Calculated properties

H/Si(100)-(2×1) with H-Si-Si-H dimers, etch step (*Si)2(*SiH)SiH + H(g) → (*Si)2SiH2 + *SiH (H• breaking the Si-Si dimer bond; doped with P; P in place of a subsurface Si, two bonds from the site), simulation cell of 1.18 nm²
functional: r²SCAN+rVV10
remark: not checked against measurements; a state is metallic, and so sensitive to the k-mesh; for very heavy doping, and the dopant's effect is uncertain by about 0.1 eV
E(product) − E(separated reactants): -1.84 eV

amorphous phase of GeO₂, reaction Ge-O + CH3OH → Ge-OCH3 + H-O of one molecule with one Ge-O bond, one bond chosen for product stability, 1.77 Å long, coordination 4 O at the attacked Ge and 2 Ge at the leaving O, angle at that O 111°
functional: PBE0-D3(BJ) on r²SCAN+rVV10 geometries
remark: the same calculation in r2SCAN+rVV10 missed its lab check on reaction energies; a learned potential made the glass; other bonds change too; the attacked bond doesn't fully break
ΔE_rxn (vs. free molecule + empty glass, negative = favourable): -0.62 eV

loss of the CH₃C(CH₂)CH₃ ligand from Ni(CH₃C(CH₂)CH₃)* to give Ni* + CH₃C(CH₂)CH₃* on the Al termination of NiAl(100)
functional: rev-vdW-DF2
remark: this method puts whole depositions too far uphill
reaction energy E_rxn, non-interacting separate adsorbates: -0.01 eV

the reaction CH3CH(CH3)C(CH3)CH3* → CH3C(CH3)C(CH3)CH3* + H* on Al/Ru-terminated RuAl(110)
functional: rev-vdW-DF2
remark: not checked against measurements
reaction energy E_rxn, non-interacting separate adsorbates: -0.63 eV

AlH₂(CH₂CHCH₂)* → AlH₂* + CH₂CHCH₂* on Al-terminated Ni₂Al₃(101̄1)
functional: rev-vdW-DF2
remark: this method puts whole depositions too far uphill
reaction energy E_rxn, non-interacting separate adsorbates: -0.39 eV

otherwise clean Ge(001)-(2×1) surface, reaction SiCl2* → SiCl* + Cl* (decomposition of an adsorbed fragment; the group's Cl moves to a surface Ge atom that is two bonds from its site) bridging the two atoms of one dimer (Ge and Ge), A = 2.56 nm² per surface cell
functional: rev-vdW-DF2//r²SCAN+rVV10
remark: not checked against measurements
reaction energy, E(products) − E(reactants): 0.17 eV

the reaction Ti(CH2)Cl3* → TiCl3* + CH2* on Si/Ti-terminated C54-TiSi2(131) (axes a < b < c)
functional: RPBE//rev-vdW-DF2
remark: this method puts whole depositions too far uphill
reaction energy E_rxn, non-interacting separate adsorbates: -0.88 eV

reaction SiOC(CH3)(CHC(CH3)(O))* → acac* + Si* on Sc/Si-terminated ScSi(010) (axes c < a < b), acac: acetylacetonate
functional: rev-vdW-DF2
remark: not checked against measurements
reaction energy E_rxn, non-interacting separate adsorbates: -0.85 eV

the reaction SiCl3N(CH3)2* → SiCl2N(CH3)2* + Cl* on Si/Ti-terminated Ti5Si3(0001)
functional: RPBE//rev-vdW-DF2
remark: not checked against measurements; the program warned about an electronic state
reaction energy E_rxn, non-interacting separate adsorbates: -3.56 eV

amorphous phase of Y₂Si₂O₇, reaction Si-O + HF → Si-F + H-O of one molecule with one Si-O bond, one site chosen for a low-lying TS, bond length 1.61 Å, attacked Si neighbors: 4 O, leaving O neighbors: 1 Si + 2 Y, angles to the bond: 88°, 141°
functional: r²SCAN+rVV10
remark: this method missed its lab check on reaction energies; a learned potential made the glass; other bonds change too; the search is unsure in glasses with a metal; the molecule splits at another bond first; the attacked bond doesn't fully break
ΔE_rxn (vs. free molecule + empty glass, negative = favourable): -0.50 eV

reaction Al(CH3CH(CH2)CH3)* → Al* + CH3CH(CH2)CH3* on Al-terminated D023-ZrAl3(110)
functional: rev-vdW-DF2
remark: this method puts whole depositions too far uphill
reaction energy E_rxn, non-interacting separate adsorbates: 0.05 eV

reaction Al(CH3CH(CH2)CH3)3Cl* → Al(CH3CH(CH2)CH3)2Cl* + CH3CH(CH2)CH3* on Al/Cu-terminated θ-CuAl2(101)
functional: RPBE//rev-vdW-DF2
remark: this method puts whole depositions too far uphill
reaction energy E_rxn, non-interacting separate adsorbates: -0.78 eV

Ni(111) surface, no adsorbates or surface termination groups, reaction SiMe3(NMe2) → SiMe3* + NMe2* (dissociative adsorption), A = 0.83 nm² per surface cell
functional: RPBE//r²SCAN+rVV10
remark: not checked against measurements; other bonds change too
energy of the product relative to the separated reactants: 1.11 eV

CH₂CHCCH* → CHCHCCH* + H* on the Mo/Si-terminated (110) surface of tetragonal MoSi₂
functional: r²SCAN+rVV10//rev-vdW-DF2
remark: not checked against measurements
reaction energy E_rxn, non-interacting separate adsorbates: 0.18 eV

amorphous phase of Zn₂SiO₄, reaction Si-O + HCl → Si-Cl + H-O of one molecule with one Si-O bond, for cleavage of one typical Si–O bond of length 1.63 Å, Si center bound to 4 O, departing O bound to 1 Si and 2 Zn, angles at O of 122° and 129° to the bond
functional: PBE0-D3(BJ) on r²SCAN+rVV10 geometries
remark: the same calculation in r2SCAN+rVV10 missed its lab check on reaction energies; a learned potential made the glass; other bonds change too; the search is unsure in glasses with a metal; the molecule falls apart with no barrier
ΔE_rxn (vs. free molecule + empty glass, negative = favourable): 1.61 eV

HCOOH* fragmentation step giving HCO* + OH* on an Rh(100) slab
functional: rev-vdW-DF2
remark: not checked against measurements
reaction energy E_rxn, non-interacting separate adsorbates: -0.73 eV

the reaction SiH2I2* → SiHI2* + H* on Ni/Si-terminated NiSi(111) precovered with 7.8 Ni per nm², 1.16 nm² cell
functional: rev-vdW-DF2
remark: not checked against measurements; the surface itself rearranges; an adsorbate has partly split; an adsorbed state may be short-lived; it may split as it lands
reaction energy E_rxn, non-interacting separate adsorbates: 0.20 eV

NH₂/NH-terminated β-Si₃N₄(0001) (6.0 NH₂/nm², 6.0 NH/nm²), etch step (*N)SiF3 + COF2(g) → *N(COF) + SiF4(g) (COF2 breaking the last Si-N back bond; once the site has reacted with 2 HF; the site also has a dative bond), simulation cell of 1.50 nm²
functional: RPBE//r²SCAN+rVV10
remark: not checked against measurements; other bonds change too; the reference surface relaxed to a lower form
ΔE (separated reactants → separated products): -1.32 eV

reaction HfCp2Cl2* → Hf(cyclo[CCHCHCHCH])CpCl2* + H* on Si-terminated HfSi(210) (axes b < c < a)
functional: rev-vdW-DF2
remark: this method puts whole depositions too far uphill; an adsorbate's ring lies on the surface, and has nearly left its metal
reaction energy E_rxn, non-interacting separate adsorbates: -0.05 eV

amorphous phase of WO₃, reaction W-O + HF → W-F + H-O of one molecule with one W-O bond, min. found across such bonds
functional: r²SCAN on r²SCAN+rVV10 geometries
remark: the same calculation in r2SCAN+rVV10 missed its lab check on reaction energies; a learned potential made the glass; its cells are open ones, with large voids; the search is unsure in glasses with a metal; the attacked bond doesn't fully break
ΔE_rxn (vs. free molecule + empty glass, negative = favourable): -1.32 eV

otherwise adsorbate-free InP(110) surface, reaction CH3* → CH2* + H* (decomposition of an adsorbed fragment; the group's H moves to a surface P atom that is three or more bonds from its site, and its C atom bonds to a surface In atom that is two bonds from its site) at two bonded surface atoms (In-CH3 and P-H), A = 1.47 nm² per surface cell
functional: r²SCAN+rVV10
remark: not checked against measurements
reaction energy, E(products) − E(reactants): 1.97 eV
energy of reaction to the product, lowest-energy site found: 1.10 eV

splitting of Ti(C₆H₆)₂(NH₃)* into Ti(C₆H₆)₂* + NH₃* on the mixed nitrogen/titanium-terminated TiN(100) surface
functional: RPBE//rev-vdW-DF2
remark: this method puts whole depositions too far uphill
reaction energy E_rxn, non-interacting separate adsorbates: -0.75 eV

hydroxylated rutile SnO2(110), with 4.7 terminal OH and 4.7 bridging OH per nm², reaction O-Sn(NMe2)3* + O → O-SnO(NMe2)2* + NMe2 (ligand's substitution by a radical; following O-H* + Sn(NMe2)4 → O-Sn(NMe2)3* + HNMe2; the grafted Sn is bonded to one O and one OH of the surface), 1.29 nm² cell
functional: rev-vdW-DF2//r²SCAN+rVV10
remark: not checked against measurements; sensitive to the slab's thickness; the starting surface has a lower form
ΔE_rxn from the separated reactants to the separated products: -1.83 eV

SiOCN (amorphous, 11 at% H, model formula Si₄₀O₄₀N₁₈C₁₀H₁₄), reaction Si-C + HCl → Si-Cl + H-C of one molecule with one Si-C bond, scission of a representative 1.88 Å bond, with 2 O and 2 C around the attacked silicon and 2 H and 2 Si around the leaving carbon, whose other bonds lie 106°, 107° and 120° from it
functional: r²SCAN+rVV10
remark: this method missed its lab check on reaction energies; the glass is a bond-switching model
ΔE_rxn (vs. free molecule + empty glass, negative = favourable): -0.09 eV

Si0.5Ge0.5(100)-(2×1), with one H on each dimer atom, etch step F2(g) → 2 F (together on the site's own Si), with the surface's Ge-Si and Si-H parted, and Ge-H formed (the first reaction of F2 near the Si-Ge dimer bond of (*Ge)2(*GeH)SiH), near the site: one Ge atom starts bonded to H at 1.54, Si at 2.40, Si at 2.41, Si at 2.44 Å, 1.22 nm² cell
functional: RPBE//r²SCAN+rVV10
remark: not checked against measurements; one random arrangement of the alloy; other bonds change too
E(product) − E(separated reactants): -6.42 eV

reaction C2* → 2 C* on Ru/Si-terminated CsCl-type RuSi(110) precovered with 12.3 Si per nm², in-plane cell area 0.97 nm²
functional: optB88-vdW//rev-vdW-DF2
remark: not checked against measurements; the surface itself rearranges
reaction energy E_rxn, non-interacting separate adsorbates: -0.19 eV

amorphous Ga2O3, reaction Ga-O + HBr → Ga-Br + H-O of one molecule with one Ga-O bond, lowest found in a search over such bonds
functional: rev-vdW-DF2 on r²SCAN+rVV10 geometries
remark: the same calculation in r2SCAN+rVV10 missed its lab check on reaction energies; a learned potential made the glass; the search is unsure in glasses with a metal; the attacked bond doesn't fully break
ΔE_rxn (vs. free molecule + empty glass, negative = favourable): -1.33 eV

reaction H2* → 2 H* on Al-terminated γ-TiAl(110) precovered with 8.8 H per nm², in-plane cell area 1.37 nm²
functional: optB88-vdW//rev-vdW-DF2
remark: not checked against measurements
reaction energy E_rxn, non-interacting separate adsorbates: -0.35 eV

borosilicate glass with four B to 15 Si (modelled as Si30B8O72), reaction B-O + H2 → B-H + H-O of one molecule with one B-O bond, lowest found in a search over such bonds
functional: rev-vdW-DF2 on r²SCAN+rVV10 geometries
remark: the same calculation in r2SCAN+rVV10 missed its lab check on reaction energies; the glass is a bond-switching model
ΔE_rxn (vs. free molecule + empty glass, negative = favourable): 0.36 eV

amorphous phase of Al₃O₃N, reaction Al-N + HCl → Al-Cl + H-N of one molecule with one Al-N bond, single site chosen for low TS energy, bond length: 1.87 Å, attacked Al coordination: 2 O + 2 N, leaving N coordination: 4 Al, angles to the bond at that N: 82°, 110°, 156°
functional: r²SCAN on r²SCAN+rVV10 geometries
remark: the same calculation in r2SCAN+rVV10 missed its lab check on reaction energies; a learned potential made the glass; other bonds change too; the search is unsure in glasses with a metal; the molecule falls apart with no barrier
ΔE_rxn (vs. free molecule + empty glass, negative = favourable): 0.59 eV

elementary step AlH(CH₃)₂I(ads) + Cu(ads) → Al(CH₃)₂I(ads) + CuH(ads) on η2-CuAl(001) (Al/Cu termination, axes b < c < a)
functional: optB88-vdW//rev-vdW-DF2
remark: this method puts whole depositions too far uphill
reaction energy E_rxn, non-interacting separate adsorbates: -0.44 eV

fluorinated α-Al2O3(0001), with 15.3 F per nm², ligand transfer F* + Si(CH3)3(OCH3) → OCH3* + SiF(CH3)3, which hands OCH3 to a top Al atom (originally bonded to 3 O and 3 F), 1.37 nm² cell
functional: r²SCAN+rVV10
remark: not checked against measurements; a surface atom is also pulled from its site
energy of the adsorbed products relative to the separated reactants, before desorption: 1.41 eV